When ordered HgS0.2Te0.8 (Imm2, no. 44) is calculated with GGA-PBEsol (remark: doubtful: it includes the strain energy of another functional's geometry), the heat of formation is -0.18 eV atom⁻¹.

When Pd2BaSb2 (I4/mmm, no. 139) is calculated with HSE (remark: doubtful: it includes the strain energy of another functional's geometry), the heat of formation is -0.96 eV atom⁻¹.

We ran GGA-PBEsol on Sb5Se4 (I4/m, no. 87) and found that its heat of formation is 0.03 eV atom⁻¹.

We ran GGA-PBEsol on Cd5MgSeTe5 (P3m1, no. 156) and found that its heat of formation is -0.48 eV atom⁻¹.

When TiZr2Ge (Cmcm, no. 63) is calculated with AM05 (remark: doubtful: it includes the strain energy of another functional's geometry), the heat of formation is -0.41 eV atom⁻¹.

We ran LDA on Ni3Ru4Ir (P2/m, no. 10) and found that its heat of formation is 0.13 eV atom⁻¹.

When AmAs (R-3m) is calculated with SCAN+rVV10 (remark: not the ground state; doubtful: it includes the strain energy of another functional's geometry), the heat of formation is -1.22 eV atom⁻¹.

When ordered In0.4Al0.6P0.8Sb0.2 (Cm, no. 8) is calculated with PET-MAD-S 1.6 (machine-learned potential), the heat of formation is -0.48 eV atom⁻¹.

We ran GGA-PBEsol on CuBaSO6 (P312, no. 149) and found that its heat of formation is -1.34 eV atom⁻¹.

When NiY2O4 (I4/mmm, no. 139) is calculated with r²SCAN, the heat of formation is -2.92 eV atom⁻¹.

We ran GGA-PBEsol on Ga4SbAs3 (P63mc) and found that its heat of formation is -0.23 eV atom⁻¹.

When C6H8N2O2Te (P21/c, no. 14) is calculated with LDA (remark: doubtful: it includes the strain energy of another functional's geometry), the heat of formation is -0.21 eV atom⁻¹.